* single Fe atom on freestanding pristine graphene, at its adsorption site: r2SCAN+rVV10 net Bader charge of Fe 0.31 e, Hirshfeld magnetic moment of Fe 3.94 μ_B, total spin magnetic moment 4 μ_B, shortest Fe-C distance 2.36 Å
* Fe single atom + V_Se(top) in free-standing 1H-WSe$_2$ monolayer, adsorption from the upper side, relaxed: r2SCAN+rVV10 net Bader charge of Fe 0.35 e, Hirshfeld magnetic moment of Fe 3.28 μ_B, total spin magnetic moment 4 μ_B, shortest Fe-W distance 2.55 Å